DFT results

InTaS<sub>3</sub> in No. 62
functional: r2SCAN+rVV10
volume: 22.1 Å³/atom

PbTaO<sub>3</sub>F in No. 14
functional: r²SCAN
volume: 15.0 Å³/atom

CoPd<sub>2</sub> in No. 71
functional: r²SCAN
volume: 13.9 Å³/atom

SrLaNiH<sub>5</sub> in No. 11
functional: r²SCAN
volume: 12.2 Å³/atom

Rh₃AlBi₂ in P6̄2m
functional: rev-vdW-DF2
volume: 20.3 Å³/atom

Mg<sub>6</sub>P<sub>3</sub>N in No. 206
functional: r²SCAN
volume: 19.0 Å³/atom

LiP<sub>3</sub> in No. 1
functional: r²SCAN
volume: 20.9 Å³/atom

MnFe<sub>3</sub> in No. 225
functional: r²SCAN
volume: 12.5 Å³/atom